Calculated properties

Calculations on a sheet of HfSn2S5Se (strained -1.2% along both in-plane axes) with PBE0@PBE yield an E_vac − E_CBM of 4.83 eV.

Calculations on ordered In0.5Ga0.5Se (No. 164) with PBEsol+D3 yield a ΔEf of -0.51 eV per atom.

Calculations on tungsten hexachloride (No. 229) with r²SCAN+rVV10 yield a ΔEf of -1.03 eV per atom. In experiments on WCl6 (α1), the formation enthalpy is -593.71 kJ/mol (298 K).

With DFT-PBE, we obtain for SiO2 (I-4m2) (remark: doubtful: it includes the strain energy of another functional's geometry) a ΔEf of -2.62 eV per atom. As measured, SiO2 (alpha quartz, P3121) has a formation enthalpy of -910.7 kJ/mol (single crystal, 298.15 K).